Computed values

We ran PET-MAD-S 1.6 (machine-learned potential) on Hf2VC2N [Imm2] and found that its min. optical phonon freq. at Γ (imag. as negative) is 134.1 cm-1.
When C48H20I4 [P-1] is calculated with rVV10, the min. optical phonon freq. at Γ (imag. as negative) is 19.57 cm-1.
When Pt3Ni4Cu [I4/mmm] is calculated with EAM (force field), the min. optical phonon freq. at Γ (imag. as negative) is 83.47 cm-1.
We ran SevenNet-l3i5 (machine-learned potential) on CaRhAs [P4_2/mmc] and found that its min. optical phonon freq. at Γ (imag. as negative) is -92.96 cm-1.
We ran GGA-PBEsol on W4V3 [R-3m] and found that its min. optical phonon freq. at Γ (imag. as negative) is 128.1 cm-1.
When Au3Pd7 [C2/m] is calculated with EAM (force field), the min. optical phonon freq. at Γ (imag. as negative) is 55.77 cm-1.
When Ni2AuAgSn4 [P2/m] is calculated with HSE, the min. optical phonon freq. at Γ (imag. as negative) is 51.77 cm-1.
We ran PET-OMAD-S (machine-learned potential) on CaAuAs [I4_1md] and found that its min. optical phonon freq. at Γ (imag. as negative) is 46.06 cm-1.
When ScHfTaO6 [P-31c] is calculated with GGA-PBEsol, the min. optical phonon freq. at Γ (imag. as negative) is 49.03 cm-1, the average electronic part of the relative permittivity is 5.087, the polarization-averaged long-wavelength refractive index is 2.255 and the extraordinary minus ordinary refractive index is -0.236.
When Sc6GeTe3Se2 [C2/m] is calculated with GGA-PBEsol, the min. optical phonon freq. at Γ (imag. as negative) is 73.67 cm-1.
When HfCr4Zn3 [P4/mmm] is calculated with GGA-PBEsol (remark: not the ground state), the min. optical phonon freq. at Γ (imag. as negative) is 79.79 cm-1.
When Sr2CuFeO3Se [P4/nmm] is calculated with PET-OMat-S (machine-learned potential), the min. optical phonon freq. at Γ (imag. as negative) is 42.37 cm-1.
We ran rev-vdW-DF2 on GeGaPSe [P3m1] and found that its min. optical phonon freq. at Γ (imag. as negative) is 63.77 cm-1.
We ran PET-OMat-S (machine-learned potential) on Pb2GeTe4 [P2_1/m] and found that its min. optical phonon freq. at Γ (imag. as negative) is -48.96 cm-1.
When naphthalene (C10H8) is calculated with rVV10, the min. optical phonon freq. at Γ (imag. as negative) is 58.97 cm-1.
We ran PET-OMat-S (machine-learned potential) on Ba5Sr3Ca2Zn2 [I4mm] (I4mm ordering, 53% unlike pairs) and found that its min. optical phonon freq. at Γ (imag. as negative) is 28.60 cm-1.